Calculated properties

MoSi2 (I4/mmm), dissolved Ge, rich limits set by the pure elements or spontaneous vacancies, ignoring other compounds | PBEsol on r2SCAN geometries (remark: the same calculation in r2SCAN missed its lab check; may not be converged with the cell's size; this route is in doubt) | activation energy for Si-vacancy-mediated diffusion at equilibrium under Mo-rich conditions, referenced to the most stable site: 2.23 eV | equilibrium activation energy for diffusion by the Si vacancy mechanism, relative to its most stable site (Si-rich limit): 3.13 eV
tungsten silicide WSi2 (#139), In in solid solution, rich conditions defined by equilibrium with the elemental solids or by vacancy formation energies falling to zero, other intermetallic or compound phases disregarded | optB86b-vdW on r2SCAN geometries (remark: the same calculation in r2SCAN missed its lab check; may not be converged with the cell's size; this route is in doubt) | activation energy for Si-vacancy-mediated diffusion at equilibrium under W-rich conditions, referenced to the most stable site: 2.09 eV | equilibrium activation energy for diffusion by the Si vacancy mechanism, relative to its most stable site (Si-rich limit): 2.55 eV